According to DFT (PBEsol), Na2CoGeO4 in Pmn2_1 has a net magnetization of 0.38 μB per atom.

According to DFT (PBEsol), AuAg2In3 in Fmm2 has a heat of formation of -0.03 eV per atom.

At the DFT (PBEsol) level, Be3ZnO3Se in Pm (+1.5% strain applied along the [100] axis) shows a computed minimum vertical band gap of 0.222 eV.

According to PET-MAD-S 1.6 (machine-learned potential), GaAlO3 in R3c ((0001) biaxial strain, ε∥ = +1%, ε⊥ = 0) has a strain-induced change in total energy of 3.378 meV/atom and a mean in-plane normal stress in the tension-positive convention of 5.812 GPa.

At the PET-MAD-S 1.6 (machine-learned potential) level, PtNiAlAs in Pmn21 (+1.5% biaxial strain in the (001) plane, other dimensions held) shows a strain-induced change in total energy of 6.232 meV/atom and a mean in-plane normal stress in the tension-positive convention of 4.343 GPa.

According to MACE-MPA-0 (machine-learned potential), ordered Ta0.5Nb0.5As0.5P0.5 in Pmm2 (biaxially strained by +1.5% in the (001) plane) has a strain-induced change in total energy of 8.674 meV/atom and a mean in-plane normal stress in the tension-positive convention of 5.467 GPa.

At the DFT (LDA) level, CdSnS2 in P4mm shows a volume per atom of 22.4 A^3/atom.

At the DFT (PBE) level, Mg3SeTe2 in C222 shows a me* of 0.15 m_e.

At the DFT (PBE) level, NiSb2O4 in P42/mbc (remark: not the ground state) shows a heat of formation of -1.15 eV per atom.

At the DFT (LDA) level, RuPdTiSi6 in P3m1 shows an average DOS within approximately ±0.2 eV of the Fermi level of 0.464 states/eV per atom.

At the DFT (r2SCAN) level, ordered Mg0.25Cd0.75Se in Amm2 (-1.5% strain applied along the [100] axis) shows a volume per atom of 28.1 A^3/atom.

At the DFT (PBE) level, IrRhCu6 in P-6m2 shows a computed band-gap energy of 0.00 eV.

According to MACE-MPA-0 (machine-learned potential), NbMoN2 in Pmm2 (remark: without LO-TO splitting) has a highest phonon wavenumber at q = 0 (without LO–TO splitting) of 554 1/cm.

At the DFT (PBEsol) level, TiMnGa2 in Cmmm shows a volume per atom of 14.0 A^3/atom.

At the DFT (PBE) level, Li4MnCo3O8 in R-3m (biaxially strained by -3% in the (0001) plane) shows an ε⊥ (normal to the (0001) plane) of 1.861 %.

According to DFT (LDA), NbWS4 in P-6m2 (+0.5% biaxial strain in the (0001) plane) has a volume per atom of 17.7 A^3/atom.